wurtzite ZnO, uniaxial strain ε = -2% along [0001] by DFT (PBE) -> lattice parameter a 3.308 Å, unit-cell edge length c 5.200 Å, crystal density 5.485 g cm⁻³, mean nearest-neighbour (NN) spacing 2.000 Å, shortest Zn–X distance (X in the first shell) 2.000 Å, largest Zn–ligand distance in the first coordination shell 2.006 Å; vs lab value: unstrained ZnO (P63mc): density 5.61 g/cm³ (theoretical density); unstrained ZnO (wurtzite, P63mc): a = 3.25 Å (bulk)